compound  symmetry  system  theory  ionization energy [eV]
BaSiN₂  Cmce  (001) face, 11.3 Å thick film  PBE  3.02